Calculations on the initial uptake of tricarbonyl(trimethylenemethane)ruthenium after the inhibitor trimethoxy(propyl)silane (100 Pa; a full layer wherever it stays) on bare Ru(0001) versus amorphous Ta2O5 with 4.7 OH per nm² (precursor at 10 Pa) with transition-state theory on optB88-vdW//r2SCAN+rVV10 (no better than guessing on published processes) (remark: r2SCAN+rVV10 missed its lab check on sticking probabilities; first steps on ideal surfaces, not a film's selectivity; one patch of a glass that a learned potential made; the limits are for a further step that takes 1 s or no time; the slab has a lower form; this approach missed its lab check on selectivity; uptake on Ru(0001) may be too high; uptake on Ta2O5 may be too high) yield a lower bound on log10(r$_{uptake}$ on Ru(0001) / r$_{uptake}$ on Ta$_2$O$_5$) at 250 °C of 3.1 and an upper bound on log10 of the uptake-rate ratio, Ru(0001) to Ta$_2$O$_5$, at 250 °C of 4.5.